{"formula": "interstitial H near the interface of Al2O3 on As-terminated In0.5Ga0.5As(001)", "case": "1.6 Å into In₀.₅Ga₀.₅As, measured from its bottom As-terminated (001) boundary with Al₂O₃ (interface 2), bonds to As: 1 at q = +1, 1 at q = -1", "xc": "TASK", "remark": "one site in one model; a metastable level in HSE06; not converged with the cell's size; the same calculation in HSE06 missed its lab check", "energy of the 0/-1 transition level relative to the valence-band edge of In₀.₅Ga₀.₅As [eV]": 0.44}